Within DFT-HSE06, gold replacing zirconium (AuZr) in Zr33.33O66.67 glass (at.%) (⟨…⟩ over sites) (remark: this method missed its lab check; a learned potential made the glass; only 3 of 6 sites gave a value) is found to have an ε_vert(-1→0) − E_VBM of 0.26 eV and a vertical charge transition level below the CBM, charge -1 to 0 of 4.95 eV. Europium replacing silicon (EuSi) in Si33.33O66.67 glass (at.%) (⟨…⟩ over sites) was studied in DFT-HSE06 (remark: this method missed its lab check; a learned potential made the glass; HSE06 spreads holes too much in silica; often inside a band), where its ε_vert(-1→-2) − E_VBM equals 8.10 eV and its vertical charge transition level below the CBM, charge -1 to -2 equals -0.61 eV.